DFT results

Compound, Space group, Theory, G-modulus [GPa], Young's modulus E [GPa]
Cs2NaSbF6, No. 225, r2SCAN meta-GGA, 20, 50